Task: estimate the r2SCAN result for IrMn4Si3N8 (space group P-4).
Answer: net magnetic moment 0.06 μB/atom

Task: estimate the r2SCAN result for YMn4C3 (space group Pm).
Answer: volume 12.0 Å³/atom

Q: What does r2SCAN give for VScN2 (space group Fd-3m)?
A: The largest atomic moment is 1.18 μB, the magnetisation is 0.00 T, the size of the spin polarisation at Fermi level is 0.00 % and the lead of parallel spins over the best other order is -111 meV per magnetic atom.

Q: What does r2SCAN give for Al3Fe3Mn2 (space group Immm)?
A: The density is 5.66 g/cm³, the energy above competing phases is 63 meV/atom, the cohesive energy is 4.10 eV/atom and the states at Fermi level is 0.48 per eV per atom.

Task: estimate the r2SCAN result for Nb16Ba3O23(010) surface (space group Cmmm).
Answer: work function 2.45 eV

Task: estimate the r2SCAN+U+rVV10 result for NbSnCoO6 (space group P42nm).
Answer: formation energy -2.08 eV/atom

Task: estimate the r2SCAN result for AgK2 (space group P6/mmm).
Answer: volume 37.9 Å³/atom

Task: estimate the the RPA on a reaction (on r2SCAN's orbitals, with some energies from r2SCAN+rVV10) result for Sr2PtGe (space group Amm2) (reaction: uptake_N2) (remark: from its rivals).
Answer: energy given off on taking up N2 by the RPA 2.11 eV per molecule

Task: estimate the r2SCAN+rVV10 result for V5Si4O13F2 (space group P1).
Answer: shear modulus 31 GPa and Young's modulus 79 GPa

Q: What does r2SCAN give for AlFeGe2 (space group Pmma) (remark: the magnetic order is undecided)?
A: The largest atomic moment is 2.45 μB, the magnetisation is 0.00 T, the size of the spin polarisation at Fermi level is 0.00 % and the lead of parallel spins over the best other order is -1 meV per magnetic atom.

Q: What does r2SCAN+rVV10 give for InTaS4 (space group P2/m)?
A: The computed band gap is 0.44 eV.

Q: What does r2SCAN+U give for RhCrZnO4 (space group Imma)?
A: The volume is 10.7 Å³/atom.

Q: What does r2SCAN+rVV10 give for TiTe3(10-2) surface (space group P21/m)?
A: The surface energy is 0.26 J/m2.

Q: What does r2SCAN give for Nb4VN5 (space group P63/mmc)?
A: The volume is 10.6 Å³/atom.

Q: What does r2SCAN give for Ga7Ge2 (space group P-1)?
A: The density is 5.69 g/cm³, the energy above competing phases is 76 meV/atom, the cohesive energy is 2.99 eV/atom and the states at Fermi level is 0.25 per eV per atom.

Task: estimate the r2SCAN result for Nb4Si (space group P4/nbm).
Answer: volume 17.1 Å³/atom